{"formula": "niobium disilicide", "sg": "P6_222", "case": "vanadium diffusion by exchange with a vacancy, substitutional on the Nb site, paired with V_Nb", "xc": "RPBE on r²SCAN geometries", "remark": "not checked against measurements", "solute-vacancy binding energy (positive if they attract) [eV]": 0.08}
{"formula": "zirconium diboride", "sg": "P6/mmm", "case": "Nb diffusion by exchange with a vacancy, substitutional on the Zr site, paired with V_Zr", "xc": "PBEsol on r²SCAN geometries", "remark": "not checked against measurements; may not be converged with the cell's size", "solute-vacancy binding energy (positive if they attract) [eV]": 0.34}